Calculated properties

In₃Li₅O₄ (Pm, #6) by PBEsol => Li-site bond distance averaged over the first neighbor shell 1.901 Å